crystal & symmetry & method & result \\
\hline
KPuO2 & R-3m & r2SCAN & electron effective mass in the ab plane 5.8 m_0; electron effective mass along c 16 m_0 \\
RbCeCo2Cl8 & R-3 & r2SCAN+U+rVV10 & magnetic polarization J 0.25 T \\
Y3Mg3RhCu2 & P-62m & r2SCAN & ħω_p 3.35 eV; Fermi velocity vF (rms) 3.12 ×10⁵ m/s; λ × ρ0 15.2 ×10⁻¹⁶ Ω m²; smallest intraband plasma frequency 2.67 eV; ħω_p (max) 4.41 eV; ρλ product along the best axis 9.57 ×10⁻¹⁶ Ω m² \\
Zn17In2 & R-3m & r2SCAN & Zn 3d PDOS at EF (states/eV/Zn atom) 0.007; In 5s PDOS at EF (states/eV/In atom) 0.13; In 5p PDOS at EF (states/eV/In atom) 0.24 \\
Ti2CrGe6 & C222 & r2SCAN & stiffness matrix element C44 85.8 GPa; stiffness matrix element C55 81.8 GPa; stiffness matrix element C66 93.9 GPa \\
La3Zn2Ge & P-3m1 & r2SCAN & C_abs/V of a small sphere in water (400–700 nm) 17 μm²/μm³; C_abs/V of a small sphere in water (700–1350 nm) 4.2 μm²/μm³ \\
Na2ZrSe2S & C2/m & r2SCAN & hole effective mass along the a axis 0.40 m_0; hole effective mass along the b axis 1.9 m_0; hole effective mass mh* normal to the (001) plane 2.0 m_0 \\
FeAu3 & P4/mmm & r2SCAN & Re εr at 633 nm wavelength -16; dielectric loss factor ε″ at 633 nm wavelength 17 \\
Ti6CuP2 & P-62m & r2SCAN & bulk modulus B0 155 GPa \\
Mg3MnSe4 & Pmn21 & r2SCAN+rVV10 & density-of-states mass of conduction electrons 0.27 m_0; effective conduction band density of states (300 K) 3.5e+18 per cm³; separation between the lowest conduction band and the next one of the same spin 0.23 eV; hole effective mass mh* 2.9 m_0; DOS effective mass m*_DOS (holes) 3.6 m_0; valence-band effective DOS at 300 K 1.7e+20 per cm³ \\
TlNpO3(TeO3) & P1 & r2SCAN shifted to the HSE06 gap & computed offset of the absorption onset above the band gap 0.08 eV; photon energy at which the direct absorption coefficient reaches 10 μm⁻¹ 3.37 eV; α_dir(589 nm) 0.00 per μm; ideal solar cell efficiency for a 0.5 μm thick absorber with direct absorption only 7.0 % \\
C15H13F2NO4 & P-1 & r2SCAN+rVV10 & nitrogen 2p occupation number per atom 3.6; occupied N 2p band centre relative to the VBM -3.63 eV; fluorine 2p occupation number per atom 5.2; occupied F 2p band centre relative to the VBM -5.52 eV \\